[harmonic transition-state theory on optB88-vdW//rev-vdW-DF2] Ta(CH3O)2* + NH* formation from Ta(CH3O)2(NH)* on the (10-11) plane of ε-TaN with a terminating N layer (remark: the same calculation in rev-vdW-DF2 missed its lab check on barriers): log10 of the forward rate coefficient in s⁻¹ at 200 °C = 2.7, log10 of the forward rate coefficient in s⁻¹ at 300 °C = 4.5, log10 of the forward rate coefficient in s⁻¹ at 400 °C = 5.9, log10 of the site-normalized backward rate constant in s⁻¹ at unit coverages, 300 °C = 7.8
[RPBE//rev-vdW-DF2] CHCHCCH* → CHCHCC* + H* on Co/Si-terminated CoSi2(110): forward barrier E_a,fwd, referenced to the adsorbed reactant = 1.82 eV
[LAK on r²SCAN geometries] amorphous phase of InGaZnO4 (270 K/ps quench), O atom (bonded to 2 In and 1 Ga; 3.17 Å from the defect) at an O vacancy holding one H (charge -1; as H on metal; the missing O was bonded to 2 In and 1 Ga; nearest metals In at 1.8 Å, Ga at 2.1 Å, In at 2.4 Å, In at 3.5 Å and Ga at 3.5 Å) (remark: such values missed their lab check; a learned potential made the glass; it may ionize in a larger cell; metals trap two of the electrons, and in HSE06 such forms are almost never as stable as charge +1): C_Q (e²qQ/h) of ¹⁷O = 4.22 MHz
[HSE06-D3(BJ)//r²SCAN+rVV10] methylated amorphous SiO2 (a model of SiOCH), with 2.8 Si-CH3 and 1.4 OH per nm², carrying the product of O-H* + Ru(dmbd)(CO)3 → O-Ru(CO)3(dmbd·H)*, reaction Ru(CO)3(dmbd·H)* + H2 → RuH(CO)3(dmbd·H)* + H* (with that H on an atom that held the fragment), 1.45 nm² cell (remark: not checked against measurements; one patch of a glass that a learned potential made; the slab may have a lower form): activation barrier from the adsorbed state = 1.11 eV, TS energy relative to separated reactants = 1.03 eV, ΔE, separated reactants → adsorbed products = 0.23 eV
[rev-vdW-DF2//r²SCAN+rVV10] bare molybdenum(110), reaction TaCl5 → TaCl4* + Cl* at a full inhibitor layer of butanethiol (bound by BuSH → C4H9S* + ½ H2; 5.9 per nm²), 1.54 nm² cell (remark: not checked against measurements; its electronic state is in doubt; the inhibitors move aside, over an unknown barrier; the top may be a constrained point on the way into the layer): TS energy relative to separated reactants = 2.68 eV
[DFT-LDA] parallel bilayer of boron phosphide on MoS2 in AbA Bc stacking, sites lettered from the bottom, anions in capitals, strained to a common lattice (remark: not checked against measurements): vertical distance between the nearest atomic planes of adjacent layers = 3.170 Å, dipole potential step (upper vacuum relative to lower vacuum) = 260.7 mV, interlayer shear phonon frequency with the layers treated as rigid = 31.7 cm^-1, rigid-layer LBM frequency = 60.9 cm^-1
[PBE0-D3(BJ)//ωB97X-D3(BJ)] gas-phase dissociative ionization e⁻ + VCl3(NHMe) → VCl2(NHMe) + Cl⁺ + 2 e⁻ (remark: not checked against measurements): reaction threshold energy from thermochemistry at 0 K = 16.38 eV
[rev-vdW-DF2] otherwise H-covered Si(001)-2×1, band of the Ge-H stretch of GeH bonded to Ge and two Si (one mode per cell) at the reacting site after the step H2O(g) → OH* + H* (at the two atoms of one dimer (bare Ge and bare Ge)), 2.4 nm² cell (remark: not checked against measurements; the product may have lower forms): I_IR per cell (E ⊥ surface) = 25 km/mol
[r²SCAN+rVV10] unsupported (100) nanosheet of 8 cation layers taken from cubic rock-salt MgO (Fm-3m), bare (remark: not checked against measurements; the k-mesh can miss a band edge): EA (bulk band edge, mean of both faces) = -0.28 eV
[ωB97X-D3(BJ)] gaseous Zn(nPr), name: propylzinc: zero-point vibrational energy (ZPVE) = 2.519 eV
[transition-state theory on rev-vdW-DF2//r²SCAN+rVV10] bare W(110), reaction Mo(C6H6)2 → Mo(C6H6)* + C6H6* at a full inhibitor layer of butanethiol (bound by BuSH → C4H9* + S* + ½ H2; 2.7 per nm²), 1.48 nm² cell, gas at 10 Pa (remark: not checked against measurements; a by-product's leaving isn't counted; a spectator ligand has slipped on or left its metal; a structure isn't fully relaxed; from a constrained structure, not a true saddle; the inhibitors move aside, over an unknown barrier; with estimated vibrations): log10 of the net turnover frequency in s⁻¹ at 150 °C, neglecting competing reactions = -16.4, log10 of the net turnover frequency in s⁻¹ at 250 °C, neglecting competing reactions = -13.5, log10 of the net turnover frequency in s⁻¹ at 350 °C, neglecting competing reactions = -11.6
[HSE06 hybrid DFT] alpha-alumina, substitutional indium impurity at the aluminum site (In_Al), charge -1, spin 1/2, about C3 symmetry, nucleus: O with 4 Al at 1.86 to 1.99 Å, 3.12 Å from the atom with the most spin, mean of 3 alike (remark: this charge is never the stable one): ¹⁷O HFC principal value A_ii (lowest in magnitude) = -26.5 MHz, ¹⁷O A-tensor eigenvalue of intermediate magnitude = -26.6 MHz, ¹⁷O principal hyperfine coupling constant (largest in magnitude) = -32.2 MHz, core contribution to the ¹⁷O Fermi contact term = 0.80 MHz
[HISS] Si dangling bond (Si_2Ge≡Si•) near the interface between nitrided SiO2 and Si0.75Ge0.25(110) strained to the Si lattice, 0.6 Å into the Si0.75Ge0.25 from interface 1, total charge 0, reaction: Si• + H2 → Si-H + H (remark: one path at one site in one model; the released atom ends up bonded, not free; an end point may not be fully relaxed; more than one step, with one saddle converged; the path dips below its end; the same calculation in HSE06 missed its lab check): reverse reaction barrier = 0.64 eV
[HSE06 on r²SCAN geometries] amorphous indium gallium zinc oxide with an atomic ratio of In:Ga:Zn = 1:4:1, In atom (neighbours O at 2.11, 2.20, 2.20, 2.23, 2.24 and 2.33 Å; nearest metal Ga at 3.26 Å; 4.68 Å from the defect) at an O vacancy (charge +1; the missing O was bonded to 1 In, 2 Ga and 1 Zn; nearest metals In at 2.1 Å, Ga at 2.4 Å, Zn at 2.6 Å, Ga at 2.8 Å and Zn at 3.2 Å) (remark: not checked against measurements; a learned potential made the glass; this method's Ga and In couplings were 30 to 70% too small in two measured radicals; the isotropic part lacks core polarization; this form is never the stable one in HSE06): ¹¹⁵In Fermi contact hyperfine coupling = 87.0 MHz, weakest principal hyperfine coupling to the indium-115 nucleus = 87.0 MHz, middle eigenvalue of the In-115 hyperfine matrix (ordered by magnitude) = 87.0 MHz, ¹¹⁵In hyperfine coupling tensor principal component (largest in magnitude) = 88.0 MHz
[PBE0-D3(BJ)] gas-phase reaction SiMe3(OEt) + H2O → SiMe2(OH)(OEt) + CH4: modulus of the imaginary harmonic frequency of the transition structure = 861 cm^-1, d_TS(O-H), breaking bond = 1.081 Å, d_TS(Si-C), breaking bond = 2.233 Å, r‡(C···H), forming = 1.539 Å, r‡(Si···O), forming = 1.907 Å
[ωB97M-V/SMD//B3LYP-D4] H3O⁺-assisted Ga–P bond oxidation by H2O2 in aqueous solution for the Ga(OH)2(H2O)-PH2 cluster model of GaP, 3 further explicit waters, etchant at 1 mol/L, its parts already together, multistep oxidation (remark: this method missed its lab check; probably too high, as this functional overestimates saddles with a long O-O bond; includes the metal's uptake of water; the metal may hold too few waters): electronic energy of the first transition state relative to the separated reactants (P-O forms, O-O breaks and 2 H transfers) = 19.0 kJ/mol
[rev-vdW-DF2] CH3OH* dissociation into CH3* and OH* on Pt(111) (remark: not checked against measurements): ΔE_r (each adsorbed species calculated separately) = 0.23 eV
[HSE06-D3(BJ)//r²SCAN+rVV10] amorphous HfO2 with 6.7 OH per nm², reaction O-H* + HfCp2Me2 → O-Hf(C5H5)2Me* + CH4 (HfCp2Me2 = bis(cyclopentadienyl)dimethylhafnium) at a full inhibitor layer of acetylacetone (enol) (bound by Hacac + OH* → C5H7O2* + H2O; 3.3 per nm²), 1.19 nm² cell (remark: not checked against measurements; a spectator ligand has slipped on or left its metal; a surface atom is drawn up, over an unknown barrier; one patch of a glass that a learned potential made): ΔE, separated reactants → adsorbed products = 0.16 eV
[BEEF-vdW on rev-vdW-DF2 geometries] (100) face of bare copper, ordered monolayer of the carboxylic acid C13H26O2 (R-COOH → RCOO* + ½ H2, R = dodecyl), 4.51 molecules per nm², 2 per cell (remark: this kind of calculation missed its lab check; such changes were mostly too negative): ΔΦ = -0.60 eV
[DFT (PBEsol)] Si substituting for Al at the coincidence interface of RuAl(110) with Ta-terminated WC-type TaN(0001), one solute atom per 1.51 nm², matched at 6:10 surface cells, rotated by 24.7°, TaN strained by 1.6% and -0.5% (remark: the same calculation in r2SCAN missed its lab check; an idealized interface, with no sites tried inside the TaN; the conductor would break within itself first): free-surface minus interface segregation energy per solute atom (Rice-Wang, negative = embrittling), with the solute on the RuAl fracture surface = 0.14 eV
[HSE06 on r²SCAN geometries] Si-site-doped SiGe (F-43m) with 7.3×10²⁰ Bi atoms per cm³ (3.12% of that sublattice), ordered alloy, periodic array of neutral dopants, at the undoped r2SCAN lattice, no spin-orbit coupling (remark: not checked against measurements): change in VBM energy due to doping, with the host atom cores as reference = -0.014 eV, unfolded spectral weight of the valence band maximum = 98 %, atom-projected weight of Bi at the valence band edge E_V = 3.1 %, E_C(doped) − E_C(undoped) with the host cores aligned = -0.088 eV, CBM spectral weight = 87 %, Bi character of the CBM = 5.6 %
[ωB97M-V/SMD//B3LYP-D4] cleavage of the Si–O bond by aqueous NH2O⁻ in the Si(OSiH3)2F-OSiH3 cluster model of SiO2, 3 further explicit waters, etchant at 1 mol/L, associative path (remark: this method missed its lab check): electronic energy of the post-reactive complex measured from the reactants at infinite separation = -108.9 kJ mol⁻¹
[transition-state theory on optB88-vdW//r²SCAN+rVV10] amorphous MoO3 with 4.1 × 10¹⁴ OH/cm² (model of Mo native oxide), RuO4 adsorbed, 1.46 nm² cell (remark: not checked against measurements; one patch of a glass that a learned potential made): Arrhenius activation energy E_a,des for desorption of the intact molecule, T = 250 °C = 0.43 eV, 150 °C rate constant for desorption as the intact molecule, as log10(k/s⁻¹) = 10.5, 250 °C rate constant for desorption as the intact molecule, as log10(k/s⁻¹) = 11.5, 350 °C rate constant for desorption as the intact molecule, as log10(k/s⁻¹) = 12.1, 450 °C rate constant for desorption as the intact molecule, as log10(k/s⁻¹) = 12.6
[PBEsol at r²SCAN's lattice] zinc-blende SiGe, hydrogen-oxygen pair (H_i–O_i), an ordered alloy, charge +1, C1 symmetry (remark: further local modes may be missing): O–H bond length at the defect (64-site supercell, single k-point) = 1.000 Å
[LAK with a full core hole on r²SCAN geometries] amorphous indium gallium zinc oxide with an atomic ratio of In:Ga:Zn = 1:3:6, O atom (neighbours Ga at 1.93 Å (which has 4 O), Zn at 1.96 Å (3 O), Zn at 1.97 Å (4 O), In at 2.25 Å (6 O); 2.26 Å from the defect) at an O vacancy (charge 0; the missing O was bonded to 2 In, 1 Ga and 1 Zn; nearest metals Zn at 1.8 Å, In at 1.8 Å, Ga at 2.3 Å, In at 2.6 Å and Zn at 3.3 Å), 1 eV broadening, energy scale calibrated to ZnO's measured peak (remark: such values missed their lab check; a learned potential made the glass; it may ionize in a larger cell): O K-edge absorption onset at a cross section of 0.25 Mb = 532.07 eV, absorption-weighted mean photon energy ⟨E⟩ at the O K edge from 528 to 548 eV = 538.68 eV, 1st peak energy in O K-XANES (of 4 peaks) = 534.7 eV, energy of the 2nd of 4 maxima in the oxygen K-edge X-ray absorption spectrum = 538.1 eV, photon energy at the 3rd of 4 O K-edge absorption maxima = 541.8 eV, E_peak (O K-edge XAS, peak 4 of 4) = 546.0 eV
[DFT (PBEsol)] Be-doped wurtzite GaN with 12.5% cation substitution and compensating N vacancies on 4.17% of N sites, stress-free, one quasi-random Ga42Be6N46 cell, uniform polarization reversal through the layered hexagonal structure (remark: not checked against measurements): energy barrier for polarization reversal = 428.0 meV per formula unit, energy of the polarization-reversed state with respect to the starting state, for a fixed dopant arrangement = 25.7 meV per formula unit, switched charge density along c divided by two (P_s) = 128.8 μC/cm²
[r²SCAN+rVV10] Ca-doped wurtzite GaN with 6.25% cation substitution and compensating N vacancies on 2.08% of N sites, stress-free, one quasi-random Ga45Ca3N47 cell, uniform polarization reversal through the layered hexagonal structure: average anion displacement during polarization switching, measured against the cations = 1.252 Å, effective charge per anion over the polarisation reversal path = -2.99 e
[r²SCAN+rVV10] bare AlN(10-10), surface N atom (bonded to 3 Al, and to Si of the adsorbate; 0.2 Å above the adsorbate-free surface's top heavy atom) beside reacted SiCl4 (split into Cl3Si (on Al and N) and Cl (on Al)), coverage 1.08 per nm² (remark: other products may be lower): d_min(N–Al) = 1.99 Å, largest bond length d(N–Al) = 2.00 Å, surface–adsorbate N–Si bond length = 1.71 Å
[r²SCAN+rVV10] rutile TiO2 supercell (16 formula units) with 1 Ca and 2 Ta substituting for Ti atoms, lowest arrangement found, stress-free, space group P1 (remark: not checked against measurements; the rutile cell can't hold a distortion that may lower it): maximum deviation of oxygen from its ideal crystallographic position = 0.27 Å
[optB88-vdW//rev-vdW-DF2] atomic N overlayer on the Ni-Si co-terminated (111) face of NiSi, 1.16 nm² cell (remark: not checked against measurements): E_f per adsorbate at 0.9 nm⁻² (average, referenced to N2(g)) = -0.74 eV, E_f per adsorbate at 3.5 nm⁻² (average, referenced to N2(g)) = -0.73 eV
[DD-RSH-CAM] disilicon dinitride oxide (Cmc21, No. 36), substitutional yttrium impurity at the silicon site (Y_Si): Y–O nearest-neighbour bond length for charge +3 = 2.05 Å, Y dopant offset from the lattice site at q = +3 = 2.47 Å, Y–O nearest-neighbour bond length for charge 0 = 2.01 Å, Y dopant offset from the lattice site at q = 0 = 0.82 Å, Y–O nearest-neighbour bond length for charge -1 = 2.01 Å, Y dopant offset from the lattice site at q = -1 = 0.38 Å
[PBEsol on r²SCAN+rVV10 geometries] shorted MIM capacitor with a wurtzite Zn0.67Mg0.33O(0001) dielectric and Al(111) electrodes, 8 cation planes thick, ordered alloy with zigzag chains of the rarer cation, fcc Al strained to fit the film, single domain (remark: the same calculation in HSE06 missed its lab check; an electrode reconstructed; an interface reacted; carriers spilled into the film in r2SCAN+rVV10, so barriers and fields reflect a pinned band edge, not the interface): n-type Schottky barrier with polarisation pointing away from the interface = -0.46 eV, E_C − E_F at the interface that the polarisation points towards = -0.51 eV, p-type SBH (polarization away from the interface) = 2.08 eV, hole barrier height for polarization directed toward the interface = 2.13 eV